Simulation summary

Mg2CoO4 (space group Fd-3m), neutral magnesium on the cobalt site, 28-atom host supercell by PBE => mean outward shift of the defect site's first shell of neighbours 0.148 Å, largest shift of a host atom 0.154 Å
Al2GaP3 (space group P3m1), neutral Al-on-P antisite (next to 4 Al), 24-atom cell by PBE => mean outward shift of the defect site's first shell of neighbours 0.157 Å, largest shift of a host atom 0.199 Å
Ca3VCAs2 (space group P-6m2), neutral arsenic on the carbon site, 28-atom host supercell by PBE => mean outward shift of the defect site's first shell of neighbours 0.506 Å, largest shift of a host atom 0.506 Å
ScInCS (space group P3m1), neutral In vacancy, 36-atom cell by PBEsol => mean outward shift of the defect site's first shell of neighbours 1.069 Å, largest shift of a host atom 1.109 Å
Cu2SSe (space group P3m1), neutral selenium vacancy (site 3 of 3), 36-atom host supercell by PBE => mean outward shift of the defect site's first shell of neighbours 0.883 Å, largest shift of a host atom 1.154 Å
rock-salt MgSe (space group Fm-3m), neutral Se vacancy, 54-atom cell by r2SCAN => mean outward shift of the defect site's first shell of neighbours -0.094 Å, largest shift of a host atom 0.094 Å
BAl5N6 (space group R3), neutral nitrogen vacancy (site 4 of 4), 48-atom host supercell by PBE => mean outward shift of the defect site's first shell of neighbours -0.056 Å, largest shift of a host atom 0.106 Å
Mg3CdF8 (space group P2/m), neutral fluorine vacancy (site 4 of 4), 24-atom host supercell by r2SCAN => mean outward shift of the defect site's first shell of neighbours 0.210 Å, largest shift of a host atom 0.677 Å
Cu3Al (space group Pmmm), neutral aluminum vacancy, 32-atom host supercell by r2SCAN => mean outward shift of the defect site's first shell of neighbours -0.040 Å, largest shift of a host atom 0.075 Å
tantalum carbide (TaC) (space group I4/mmm), neutral carbon vacancy, 32-atom supercell at -1.6% (001) epitaxial strain by PBE => mean outward shift of the defect site's first shell of neighbours 0.021 Å, largest shift of a host atom 0.032 Å
rock-salt BaTe (space group Fm-3m), neutral Te vacancy, 32-atom cell by LDA => mean outward shift of the defect site's first shell of neighbours 0.049 Å, largest shift of a host atom 0.049 Å
In4Se3S (space group P3m1), neutral S-on-Se antisite (site 2 of 3), 32-atom cell by PBE+D3(BJ) => mean outward shift of the defect site's first shell of neighbours -0.032 Å, largest shift of a host atom 0.032 Å
InGaAlP3 (space group P3m1), neutral P vacancy (next to 3 Al and 1 Ga), 36-atom cell by PBE => mean outward shift of the defect site's first shell of neighbours -0.160 Å, largest shift of a host atom 0.440 Å
GeBiSbS4 (space group R3m), neutral bismuth on the germanium site, 28-atom host supercell by rev-vdW-DF2 => mean outward shift of the defect site's first shell of neighbours 0.123 Å, largest shift of a host atom 0.125 Å
Ba2LaCu2TaO8 (space group P4/mmm), neutral tantalum on the copper site, 28-atom host supercell by PBEsol => mean outward shift of the defect site's first shell of neighbours -0.065 Å, largest shift of a host atom 0.254 Å
Al5P4As (space group I-4), neutral aluminum on the arsenic site, 40-atom host supercell by r2SCAN => mean outward shift of the defect site's first shell of neighbours 0.114 Å, largest shift of a host atom 0.173 Å